| crystal | space group | case | functional | remark | result |
|---|---|---|---|---|---|
| RuAl | No. 221 | Bi diffusion via vacancies, on Ru's site, paired with a vacancy of Ru | r²SCAN | - | bismuth Bader net charge in the minimum-energy state -0.63 e; magnetic moment of the bismuth atom in the minimum-energy configuration 0 μ_B; defect-induced volume change upon relaxation, lowest-energy state 11.9 Å^3; closest Bi-Al contact in the lowest-energy structure 2.80 angstrom; closest Bi-Ru contact in the lowest-energy structure 2.84 angstrom |
| Ti3SiC2 | No. 194 | interstitial O diffusion, at rest O takes a site of C and pushes that atom out, in the slowest direction, along [001] | PBEsol + harmonic transition-state theory on rescaled r2SCAN geometries and vibrations | not checked against measurements; the lowest interstitial has a host atom off its site, which may take a high barrier to reach; most of the impurity would be trapped at vacancies, so a measured diffusivity would be lower; reaching this path from the most stable site may cost more | log₁₀ D (D in m²/s) at 100 °C -74.0; log₁₀ D (D in m²/s) at 400 °C -43.5; log₁₀ D (D in m²/s) at 800 °C -29.5; diffusion Ea (local Arrhenius slope, 400 °C) 5.03 eV; log₁₀ of the diffusivity prefactor in m²/s at 400 °C -5.9 |
| ordered In0.25Al0.75As | No. 215 | Co_Al center, an ordered alloy | r²SCAN | - | unpaired-spin count for q = +1 1; unpaired-spin count for q = -1 3; unpaired-spin count for q = -2 2; local magnetic moment on the Co atom in charge state +1, within its PAW sphere 1.49 μ_B; local magnetic moment on the Co atom in charge state -1, within its PAW sphere 2.29 μ_B; local magnetic moment on the Co atom in charge state -2, within its PAW sphere 1.78 μ_B |
| amorphous In-Ga-Zn oxide (In:Ga:Zn = 1:2:1) | - | O atom (neighbours Ga at 1.81 Å (which has 4 O), Zn at 1.95 Å (4 O), In at 2.19 Å (6 O)), defect-free, quenched sample 7, 1 eV broadening, energy scale calibrated to ZnO's measured peak | LAK with a full core hole on r2SCAN geometries | not checked against measurements; a learned potential made the glass | cross section at the 1st of 4 maxima in the O K-edge NEXAFS spectrum 0.90 Mb; absolute height of the 2nd of 4 peaks in the oxygen K-edge absorption spectrum 1.19 Mb; σ_abs at the 3rd of 4 O K-edge peaks 0.33 Mb; cross section at the 4th of 4 maxima in the O K-edge XANES 0.37 Mb |
| non-crystalline In–Ga–Zn oxide with [In]:[Ga]:[Zn] = 2:1:3 | - | O atom (neighbours Ga at 1.84 Å (which has 4 O), Zn at 2.00 Å (5 O), Zn at 2.05 Å (4 O), Ga at 2.14 Å (5 O)), defect-free, quenched sample 7 | r2SCAN ΔSCF | not checked against measurements; a learned potential made the glass | XPS chemical shift ΔEb of the O 1s level relative to its mean in the defect-free film -0.44 eV |
| ruthenium (Ru) | P63/mmc | F-S pair (F off-centre on a vacant Ru site and S on Ru's site), 96-site supercell, 2.59 Å apart, on lattice sites 2.71 Å apart, sharing no host neighbours, F beside 3 Ru | PBEsol on rescaled r2SCAN geometries | the same calculation in r2SCAN missed its lab check on indium's pairs in Cu and Ag; may include binding to the vacancy beside F; the interaction reaches far, so further shells and periodic images may matter | binding energy (positive for attraction) 1.028 eV |
| SiH3Cl* → SiH3* + Cl* on the Ni-terminated δ-Ni2Si(100) surface (b < a < c setting) with 13.4 Si/nm² preadsorbed | - | 1.05 nm² cell | rev-vdW-DF2 | - | d(Si–Cl) at the transition state for the bond being cleaved 2.28 angstrom; transition-state imaginary-mode wavenumber with immobile slab atoms, sign dropped 136 1/cm; net atomic Bader charges summed over the adsorbate in the transition state -0.24 e; ZPE correction to the forward barrier -0.05 eV |
| amorphous oxide of In and Ga in the atomic ratio 1:1 | - | Ga atom (with a share of the trapped electrons; neighbours O at 1.88, 1.90 and 1.94 Å; nearest metal In at 2.86 Å; 1.31 Å from the defect) at an O vacancy (charge 0; the missing O was bonded to 2 In and 2 Ga; nearest metals Ga at 1.3 Å, In at 1.9 Å, In at 2.2 Å, Ga at 2.6 Å and Ga at 3.6 Å) | LAK on r2SCAN geometries | such values missed their lab check; a learned potential made the glass | ⁷¹Ga quadrupole coupling C_Q (eQV_zz/h) -17.6 MHz; EFG asymmetry parameter η 0.58 |
| m-HfO2 | - | H_i–Ca_Hf complex, net spin 1 μB at charge -2 and 0 μB at charge -3, in a metastable form at charge -2 | DD-r2SCAN | one charge is never the lowest (negative U); the pair isn't bound at some charges; the host also self-traps holes; such values missed their lab check | full width at half maximum of the emission band at 0 K for hole capture at charge -3 0.55 eV |
| oxidative addition RhH(CO)3(g) + CH3CH2I(g) → RhH(C2H5)I(CO)3(g) | - | - | transition-state theory with Eckart tunneling on PW6B95-D3(BJ)//ωB97X-D3(BJ) | the same calculation in ωB97M-V missed its lab check on rates; may be far slower at low pressure; backside and radical paths weren't searched | decadic logarithm of the reaction rate constant in cm³ per molecule per second at 100 °C in the high-pressure limit -31.1; decadic logarithm of the reaction rate constant in cm³ per molecule per second at 200 °C in the high-pressure limit -27.7; decadic logarithm of the reaction rate constant in cm³ per molecule per second at 300 °C in the high-pressure limit -25.5; decadic logarithm of the reaction rate constant in cm³ per molecule per second at 400 °C in the high-pressure limit -24.0 |
| TiN | No. 225 | decohesion at a (100) layer of nickel atoms substituting for titanium, 2.79 Ni per nm² or 1 per 4 primitive cells of the plane, neutral cell, cut between atomic planes 2.12 Å apart, with Ti and N outermost on both sides | PBEsol on rescaled r2SCAN geometries | not checked against measurements | segregation energy per Ni atom from the bulk to the relaxed fracture surface (negative for an embrittler) -0.34 eV; relative change in relaxed cleavage energy compared with the pristine crystal -5.2 %; ideal work of separation to form two relaxed surfaces 2.82 J/m² |
| ordered Mg0.125Zn0.875Se | No. 216 | Re_Mg center, an ordered alloy | DD-RSH-CAM | a charge may not be stable | most positive stable charge state 3 e |